When GaAlAsSb (#156) (under biaxial strain of -1.6% in the (0001) plane) is calculated with PET-OMat-S (machine-learned potential), the wavenumber of the lowest-lying optical phonon at the Brillouin zone centre (negative if imaginary) is 51.48 cm^-1. When CoPdNi (#156) is calculated with SevenNet-0 (machine-learned potential), the wavenumber of the lowest-lying optical phonon at the Brillouin zone centre (negative if imaginary) is 73.31 cm^-1. When an ultrathin sheet of As2Se3 is calculated with PET-MAD-S 1.6 (machine-learned potential) (remark: doubtful: it relaxed to a cell whose proportions differ from the given one's by over 8%), the wavenumber of the lowest-lying optical phonon at the Brillouin zone centre (negative if imaginary) is 22.73 cm^-1. When Bi2S3 (#166) (under biaxial strain of +1.5% in the (0001) plane) is calculated with rev-vdW-DF2, the wavenumber of the lowest-lying optical phonon at the Brillouin zone centre (negative if imaginary) is 40.62 cm^-1. When Cd2AsI (#166) is calculated with PET-MAD-S 1.6 (machine-learned potential), the wavenumber of the lowest-lying optical phonon at the Brillouin zone centre (negative if imaginary) is -26.85 cm^-1. We ran PBEsol on CuAlCl4 (P-42c) (+1% uniaxial strain along [001]) and found that its wavenumber of the lowest-lying optical phonon at the Brillouin zone centre (negative if imaginary) is 51.35 cm^-1, its average high-frequency dielectric constant is 3.175, its direction-averaged n(0) is 1.782 and its Δn (ne − no) is 0.050. We ran PBE+D4 on BaMgSe2 (R-3m) (at 6 GPa) (remark: doubtful) and found that its wavenumber of the lowest-lying optical phonon at the Brillouin zone centre (negative if imaginary) is 120.7 cm^-1. We ran PBE on GaCu2InO4 (#164) and found that its wavenumber of the lowest-lying optical phonon at the Brillouin zone centre (negative if imaginary) is 44.01 cm^-1.